Task: estimate the r2SCAN+rVV10 result for a slab model of the monoclinic Hf0.5Zr0.5O2 (001) surface (P21/c, free-standing, 8 cation layers) (Hf and Zr planes interleaved one by one, at the film's relaxed in-plane lattice constants, as-cut reference areas, both faces bare) (remark: not checked against measurements).
Answer: mean metal–ligand bond distance ⟨d⟩ in metal layer 7 numbered from the termination with the higher vacuum level 2.114 Å and mean metal–ligand bond distance ⟨d⟩ in metal layer 8 numbered from the termination with the higher vacuum level 2.054 Å

Q: What does r2SCAN+rVV10 give for a substrate-free ZrO2 film with a thickness of 8 cation layers, cut parallel to the (101) plane of the polar Pca21 crystal (polar axis [001], coverage of 1 H2O per 37 Å² on each face, with 1 H⁺ per 37 Å² shifted from the positive face to the negative face) (remark: not checked against measurements)?
A: The mean metal–ligand bond distance ⟨d⟩ in metal layer 7 numbered from the positive polar face is 2.153 Å and the mean metal–ligand bond distance ⟨d⟩ in metal layer 8 numbered from the positive polar face is 2.105 Å.